First-principles data

AFQMC on cohesion (against r2SCAN+rVV10) run on PbCl2-type BaBrCl finished: correction by AFQMC to the cohesive energy = -0.14 eV per atom